Simulation summary

Compound & Space group & System & Theory & Result \\
\hline
L10 CoPt & P4/mmm & -1% uniaxial strain along [001] & MEAM (force field) & energy relative to the unstrained structure 0.616 meV per atom; uniaxial stress σ (positive in tension) -1.449 GPa \\
TaV2SiC4 & P3m1 & +2% biaxial strain in the (10-10) plane, other dimensions held & PET-OMat-S (machine-learned potential) & energy relative to the unstrained structure 12.85 meV per atom; half-trace of the in-plane stress tensor (compression negative) 8.202 GPa \\
Zr3GeO8 & I-42m & +0.75% shear strain between [001] and [110] & DFT (r2SCAN) & energy relative to the unstrained structure 0.054 meV per atom; σ_shear 0.212 GPa \\
Al3N2P & Imm2 & +1.6% biaxial strain in the (001) plane, other dimensions held & DFT (PBEsol) & energy relative to the unstrained structure 6.562 meV per atom; half-trace of the in-plane stress tensor (compression negative) 4.808 GPa \\
GaAl4N2P3 & I-4m2 & -1.6% biaxial strain in the (001) plane & PET-OMat-S (machine-learned potential) & energy relative to the unstrained structure 3.736 meV per atom; half-trace of the in-plane stress tensor (compression negative) -2.395 GPa \\
Au3Ag2In & P-6m2 & +0.75% shear strain between [11-20] and [0001] & PET-OMAD-S (machine-learned potential) & energy relative to the unstrained structure 0.056 meV per atom; σ_shear 0.175 GPa \\
K3Ta2BiO9 & P-3m1 & +0.75% biaxial strain in the (0001) plane & MACE-MPA-0 (machine-learned potential) & energy relative to the unstrained structure 1.298 meV per atom; half-trace of the in-plane stress tensor (compression negative) 1.981 GPa \\
NaCl-type SrS & - & -0.8% uniaxial strain along [111] & mBEEF & energy relative to the unstrained structure 0.487 meV per atom; uniaxial stress σ (positive in tension) -0.570 GPa \\